When an O atom (bonded to 1 In, 1 Ga and 2 Zn; 3.76 Å from the defect) at interstitial H (charge +1; as a hydroxyl; nearest metals Zn at 2.4 Å, In at 2.5 Å, Zn at 2.7 Å, In at 2.8 Å and Ga at 2.8 Å) in amorphous In-Ga-Zn oxide (In:Ga:Zn = 3:1:2) is calculated with r²SCAN (remark: such values missed their lab check; a learned potential made the glass), the oxygen-17 quadrupolar coupling C_Q is -1.65 MHz and the EFG tensor asymmetry is 0.81.
When the beryllium interstitial next to a cadmium atom occupying a gallium lattice site in wurtzite gallium nitride (charge +1, C1 but nearly Cs symmetry, local vibrational mode: the 3rd highest of 7, in a phonon gap) is calculated with HSE06 at r2SCAN's lattice (remark: its lab check passed, but had no case like this), the ν_harm is 516 cm^-1.
We ran r²SCAN on a Zn atom (bonded to 4 O and 1 H; to 4 O without the defect; 1.96 Å from the defect) at an O vacancy holding one H (charge +1; as H on metal; the missing O was bonded to 2 In, 1 Ga and 1 Zn; nearest metals Ga at 1.9 Å, Zn at 2.1 Å, In at 2.3 Å, In at 2.7 Å and In at 3.2 Å) in In-Ga-Zn oxide (amorphous, 3:2:1 metal atomic ratio) (remark: not checked against measurements; a learned potential made the glass; without the cell's charged background, about 0.2 eV higher per unit of positive charge; with the core hole its sign may differ) and found that its Zn 1s binding energy shift in the initial-state approximation, relative to the Zn mean in the pristine film is 0.82 eV and its initial-state contribution to the Zn 1s binding energy shift, referenced to the same atom with no defect present is 0.68 eV.
When an H atom (neighbours Ga at 1.71 Å (which has 4 O), Zn at 1.74 Å (3 O); nearest O at 2.61 and 2.64 Å) at an O vacancy holding one H (charge 0; as H on metal; the missing O was bonded to 2 Ga and 1 Zn; nearest metals Ga at 1.8 Å, Zn at 2.0 Å, Ga at 2.2 Å, Ga at 2.6 Å and Ga at 2.8 Å) in amorphous oxide of Ga and Zn in the atomic ratio 5:1 is calculated with LAK on r2SCAN geometries (remark: a learned potential made the glass; it may ionize in a larger cell; this form is never the stable one in HSE06), the site-projected s spin magnetisation (PAW sphere) is 0.025 electrons.